When ScB2N3 [Fmm2] (on the lattice of AlB2N3) is calculated with r2SCAN+rVV10, the mean nearest-neighbour distance is 1.490 Å and the mean bond length between the Sc site and its 3 nearest neighbours is 1.977 Å. When perovskite KCoF3 is calculated with LDA, the near-Fermi-level density of states (DOS, window half-width ≈ 0.2 eV) is 0.898 states/eV per atom, the spin polarization near the Fermi level is -99.92 % and the highest spin moment of any atom is 2.557 μB. Experimentally, KCoF3 (Pm-3m) has an ordered moment of 3.3 μB (perovskite, for Co). We ran PBEsol on hexagonal Na3Sb (+1.5% biaxial strain in the (0001) plane, other dimensions held) and found that its conduction-band effective mass is 0.06 m₀. We ran PBEsol on a two-dimensional structure of GeSb2SeTe3 (+0.5% biaxial strain in its plane) (remark: doubtful) and found that its CBM depth below vacuum is 4.60 eV.